First-principles data

| formula | space group | theory | ε1 at 633 nm | imaginary dielectric function ε2(633 nm) |
|---|---|---|---|---|
| LaB6 | Pm-3m | r2SCAN | 3.2 | 1.3 |